Calculated properties

rutile GeO₂ [P4₂/mnm], (101)-oriented surface, 9.6 Å film by HSE06@PBE => theoretical E_gap 2.93 eV [lab value: bulk GeO2 (rutile, P42/mnm): band gap = 4.68 eV]